[r²SCAN+rVV10 with dielectric-dependent hybrid r²SCAN band edges] film of SiC(111)A (F-43m) on cubic GaN(111)B, coincidence cell 4 (remark: not checked against measurements): valence band discontinuity ΔEv (positive if higher in SiC) = 1.34 eV, conduction band discontinuity ΔEc (positive if higher in SiC) = 0.45 eV; vs experimental value: the interface of SiC with GaN: valence band offset = 1.02 eV (in size, on 6H-SiC, type-II), conduction band offset = 0.62 eV (in size, on 6H-SiC, type-II)
[HSE06] film of InN(10-10) on Ge(111) (remark: this method missed its lab check): valence band discontinuity ΔEv (positive if higher in InN) = -1.02 eV, conduction band discontinuity ΔEc (positive if higher in InN) = -1.05 eV
[r²SCAN+rVV10 with HSE06 band edges] film of Y2SiO5(10-1) on ZnTe(110): valence band discontinuity ΔEv (positive if higher in Y2SiO5) = -2.64 eV, conduction band discontinuity ΔEc (positive if higher in Y2SiO5) = 1.89 eV
[r²SCAN+rVV10] film of CuAlTe2(001) on InGaAs2(001) [zincblende (100)], coincidence cell 4 (remark: not checked against measurements): valence band discontinuity ΔEv (positive if higher in CuAlTe2) = 0.46 eV, conduction band discontinuity ΔEc (positive if higher in CuAlTe2) = 1.78 eV
[r²SCAN+rVV10 with HSE06 band edges] film of Cu2SnS3(010) on Ga2Se3(010): valence band discontinuity ΔEv (positive if higher in Cu2SnS3) = 0.90 eV, conduction band discontinuity ΔEc (positive if higher in Cu2SnS3) = -0.55 eV
[r²SCAN+rVV10] film of AlP(110) on CuAlSe2(110): valence band discontinuity ΔEv (positive if higher in AlP) = -0.74 eV
[r²SCAN+rVV10 with HSE06 band edges] film of Bi2O2Se(101) on SnF4(001): valence band discontinuity ΔEv (positive if higher in Bi2O2Se) = 5.20 eV
[HSE06] F-43m GaAs(110) on I-42d ZnGeAs2(110) (remark: not checked against measurements): valence band discontinuity ΔEv (positive if higher in GaAs) = -0.09 eV, conduction band discontinuity ΔEc (positive if higher in GaAs) = 0.20 eV
[r²SCAN+rVV10 with HSE06 band edges] film of AlGaAs2(100) [zincblende (110)] on SrAu2O4(110): valence band discontinuity ΔEv (positive if higher in AlGaAs2) = 1.80 eV, conduction band discontinuity ΔEc (positive if higher in AlGaAs2) = 0.42 eV
[r²SCAN+rVV10 with HSE06 band edges] R-3 CaSnF6(01-12) on P63/mmc AgAlO2(11-20): valence band discontinuity ΔEv (positive if higher in CaSnF6) = -4.22 eV, conduction band discontinuity ΔEc (positive if higher in CaSnF6) = 0.88 eV
[r²SCAN+rVV10 with dielectric-dependent hybrid r²SCAN band edges] I-42d CdSnP2(110) on F-43m InP(110) (remark: not checked against measurements): valence band discontinuity ΔEv (positive if higher in CdSnP2) = 0.07 eV, conduction band discontinuity ΔEc (positive if higher in CdSnP2) = -0.18 eV
[r²SCAN+rVV10 with HSE06 band edges] film of YTaO4(001) on GaAs(110): valence band discontinuity ΔEv (positive if higher in YTaO4) = -3.99 eV, conduction band discontinuity ΔEc (positive if higher in YTaO4) = 0.33 eV